At the r²SCAN level, Zn₃BeSe₄ (102) (space group I4̄2m, No. 121) shows an adsorption energy of whole H2 in r2SCAN of -0.06 eV.
According to r²SCAN+D4, WTeSe (space group C2/m) has a net magnetic moment of 0.00 μB/atom.
At the r²SCAN+rVV10 level, CaZn₄O₅ (space group Cmc2₁, No. 36) shows a formation energy of -1.93 eV/atom.
At the r²SCAN level, In31SnN32 (space group Pm-3m) shows a formation energy of 0.08 eV/atom.
According to r²SCAN, Ni₄N (space group Pm3̄m, No. 221) has a volume of 10.1 Å³/atom.
At the r²SCAN+rVV10 level, BiCrO3 (space group C2/c) shows a shear modulus of 84 GPa and a Young's modulus of 212 GPa.
According to r²SCAN, Pt₁₅AlSi₂₄ (space group P3m1, No. 156) has a density of 9.41 g/cm³, an energy above competing phases of 62 meV/atom, a cohesive energy of 5.50 eV/atom and a states at Fermi level of 0.23 per eV per atom.
According to r²SCAN, the (10-10) surface of Nb4Re (space group R-3m) has a work function of 3.76 eV.
At the r²SCAN+rVV10 level, B20 RuGe (space group P213) shows a formation energy of -0.28 eV/atom.
According to RPBE, Y₂Rh₂Zn (001) (space group Immm, No. 71) has an adsorption energy of O by RPBE of -2.10 eV, an adsorption energy of OH by RPBE of -1.96 eV and an adsorption energy of O less that of OH by RPBE of -0.13 eV.
According to r²SCAN, perovskite CuSeO₃ (space group Pnma, No. 62) has a shear modulus of 40 GPa and a Young's modulus of 96 GPa.
According to r²SCAN+rVV10, MgMnF₅ (space group P1̄, No. 2) has a formation energy of -3.25 eV/atom.
According to r²SCAN, KMgBi (space group P4/nmm) has a density of 4.48 g/cm³, an energy above competing phases of -148 meV/atom and a cohesive energy of 2.24 eV/atom.
According to r²SCAN (on a learned potential's structures, which DFT didn't relax again where its forces were small, with any size correction from that potential's own relaxations), Li2C2O4 (space group P21/c) (ion: Cu, by: interstitial, directions: 1) has a migration barrier for interstitial Cu along the easiest path of 0.526 eV.
According to r²SCAN, Y5Zr3N8 (space group R-3m) has a shear modulus of 150 GPa and a Young's modulus of 361 GPa.
At the r²SCAN level, Mn₄C (310) (space group Pm3̄m, No. 221) shows a surface energy of 2.07 J/m2.
At the derived from HSE06, and from the study of self-trapping (r²SCAN, with the carrier's self-interaction removed), with any spin-orbit correction level, LaYO2(O2) (space group Cm) shows a calculated band gap, with any spin-orbit shift, less the depth of the self-trapped hole's level of 3.43 eV.
According to the study of a defect (r²SCAN+rVV10, against HSE06's band edges, with one trapped carrier's self-interaction removed), a N dopant on an O site (N_O) in RuO₄ (space group P4̄3n, No. 218) has a dopant's formation energy in mid-gap of 2.83 eV.
At the HSE06+D3 level, Y12In11AsS36 (space group Pm) shows a volume of 26.3 Å³/atom.
At the r²SCAN level, CaC2-type GdC₂ shows a formation energy of -0.31 eV/atom. Measurements on GdC2 (I4/mmm) find a formation enthalpy of -25 kcal/mol, or -0.361 eV/atom (298 K).
At the r²SCAN level, CaBi4O8 (space group P-1) shows a formation energy of -1.41 eV/atom.
According to the study of adsorption in HSE06+D4 (starting from r²SCAN's structures), BaLaInO₄ (100) (space group Pca2₁, No. 29) has an adsorption energy of F by HSE06+D4 of 0.368 eV.
According to r²SCAN, La2RhZn (space group Amm2) has a volume of 25.7 Å³/atom.
According to r²SCAN+rVV10, K₂AgAs (space group Cmcm, No. 63) has a formation energy of -0.49 eV/atom.
According to r²SCAN+rVV10, NaSCN (space group Pnma, No. 62) has a density of 1.86 g/cm³, an energy above competing phases of 66 meV/atom and a cohesive energy of 4.63 eV/atom. Experimentally, it has a density of 1.73 g/cm³.
According to r²SCAN+rVV10, Ti5Sn2N3 (space group R-3m) has a bulk modulus of 172 GPa.
At the r²SCAN level, alpha-ZnP₂O₆ shows a calculated band gap of 5.71 eV.
According to r²SCAN, benitoite-type BaSi₄O₉ (112̄2) has a surface energy of 1.18 J/m2.
According to RPBE, GaAl4Sb5 (space group Imm2) has an adsorption energy of C by RPBE of 3.78 eV.
At the HSE06+D3 level, CdGa₄Sb₄Te (space group R3m, No. 160) shows a net magnetic moment of 0.00 μB/atom.
At the r²SCAN level, In₂SnTe (210) (space group P4/nmm, No. 129) (remark: perhaps lowered by a distortion) shows a surface energy of 0.22 J/m2.
At the QSGW level, wurtsalt ZnZrN₂ (space group P3m1, No. 156) shows a least direct gap by QSGW of 4.40 eV.